{"compound": "nitrogen substituting for oxygen in amorphous gallium zinc oxide with Ga:Zn = 1:5", "system": "site: O, original coordination: 4 Zn (1.93, 1.95, 1.95, 2.02 Å)", "method": "HSE06 (relaxed in HSE06)", "remark": "a learned potential made the glass; not checked against measurements, and a related check on crystals missed; the RPA puts such levels lower in energy; one site in one model", "transition level below conduction band (+1/-1) [eV]": 1.32}
{"compound": "diffusion of the Ru vacancy along the coincidence interface of RuAl(110) with Ta-terminated WC-type TaN(0001)", "system": "near-coincidence 6:10 cell, rotated through 24.7°, TaN layer under 1.6% and -0.5% in-plane strain", "method": "RPBE", "remark": "the same calculation in r2SCAN missed its lab check; an idealized interface", "segregation energy from the same defect in bulk RuAl (negative if bound) [eV]": -0.23}
{"compound": "gaseous Sn(SH)2", "system": "name: bis(sulfanyl)tin", "method": "ωB97M-V//ωB97X-D3(BJ)", "ground-state spin multiplicity": 1}
{"compound": "the reaction CCHCH2CCCH2CH2CHO* → CCHCH2CCCH2CH2CO* + H* on Ru(0001)", "method": "optB88-vdW//rev-vdW-DF2", "remark": "not checked against measurements", "reaction energy (each species adsorbed separately) [eV]": -0.44}